{"compound": "Al3Rb3Cs6H4F14", "space_group": "Immm", "method": "DFT-r2SCAN", "net magnetic moment [μB/atom]": 0.00}
{"compound": "Zn2Fe3RhO8", "space_group": "R-3m", "system": "gap: HSE06, wavelength: 589, thickness: 500", "method": "r2SCAN+U with independent particles and HSE06's gap, at long wavelengths", "long-wave refractive index by independent particles": 2.25, "long-wave birefringence by independent particles": 0.078}
{"compound": "Sn4Au4Hf3", "space_group": "I-42m", "system": "(101)-oriented surface", "method": "DFT-r2SCAN", "ionization energy [eV]": 4.49}
{"compound": "Fe4AlSi3", "space_group": "P4/mmm", "method": "DFT-r2SCAN", "formation energy [eV/atom]": -0.29}
{"compound": "Ga8Co9Sb2", "space_group": "I4/mmm", "system": "(001)-oriented surface", "method": "DFT-r2SCAN", "surface energy [J/m2]": 0.06}
{"compound": "LuBaHO2", "space_group": "P212121", "method": "r2SCAN+U ΔSCF, scaled to measurement", "remark": "in a strongly distorted host", "estimated energy of Ce³⁺'s lowest 4f-5d absorption [eV]": 2.32}
{"compound": "SnAl3In4Zn2MgSbN12", "space_group": "P1", "method": "DFT-r2SCAN", "shear modulus [GPa]": 76, "Young's modulus [GPa]": 197}
{"compound": "Ti4Li2N5", "space_group": "P-3m1", "method": "DFT-r2SCAN", "bulk modulus [GPa]": 190}